[PBEsol+D3(BJ)] indium aluminum gallium telluride (In2AlGaTe6) (No. 1) (remark: doubtful): electron effective mass = 0.32 electron masses
[SevenNet-0 (machine-learned potential)] calcium indate (No. 227), biaxial ε_∥ = -2.4%, (001) plane (remark: without LO-TO splitting): highest zone-center phonon = 561 cm⁻¹
[PBEsol] strontium copper oxide (SrCu2O2) (No. 141), uniaxial [110] strain of +0.8%: static dielectric constant = 15.1
[PBEsol] IrRu7 intermetallic (No. 225): lowest optical phonon at the zone centre (negative if imaginary) = 113.4 cm⁻¹, electron-phonon coupling constant λ = 0.664, electrons' mean free path at 300 K = 5.825 nm
[PBEsol] lithium silver bismuth chloride (Li2AgBiCl6) (No. 146): electron effective mass = 0.78 electron masses
[r2SCAN] VTa2 intermetallic (No. 164), same cell size and shape as VMo2: resistivity times mean free path, ρλ (in the basal plane) = 5.115 10⁻¹⁶ Ω m², resistivity times mean free path, ρλ (along c) = 4.404 10⁻¹⁶ Ω m²
[LDA] AlGa3N2P2 (No. 156), same cell size and shape as Ga3AlN2As2: density of states within about 0.2 eV of the Fermi level = 0.083 states/eV per atom
[HSE06] VSiW (No. 107): bulk modulus = 246 GPa